| Compound | Space group | System | Method | Remark | Result |
|---|---|---|---|---|---|
| F5FrPb2 | No. 139 | - | DFT-r2SCAN | - | lowest Γ-point phonon frequency excluding acoustic modes (imaginary reported as negative) 50.86 cm^-1; mean high-frequency relative permittivity 3.170; direction-averaged n(0) 1.780; double refraction (ne − no) -0.088 |
| Ni2B | I4/mcm | at 4.5 GPa | MS-PBEl | - | electronic density of states near the Fermi level (within about 0.2 eV) 0.582 states/eV per atom |
| BaSrBiInS5 | Cmc21 | - | AM05 | - | electron effective mass 0.29 m_e |
| PdTeO4 | C2/c | - | DFT-PBEsol | doubtful | unit cell dimension b 6.997 Å; average distance from the Te site to its 4 nearest neighbors 1.945 Å |
| CaTiNi2 | P4/mmm | - | DFT-r2SCAN | - | room-temperature resistivity 19.6 μΩ-cm |
| Ag2Sc3Zn | No. 123 | - | MACE-MPA-0 (machine-learned potential) | - | bulk modulus B0 68 GPa |
| Nb2O8ScY | No. 82 | - | r2SCAN+D3(BJ)-ATM | - | mean high-frequency relative permittivity 4.799; direction-averaged n(0) 2.191; double refraction (ne − no) -0.090 |
| Co2MgTa | No. 123 | - | r2SCAN+rVV10 | - | electronic density of states near the Fermi level (within about 0.2 eV) 0.460 states/eV per atom; average Fermi velocity 3.967 10⁵ m/s; spin polarisation in the vicinity of the Fermi level 44.86 %; largest atomic spin magnetic moment 0.986 Bohr magnetons |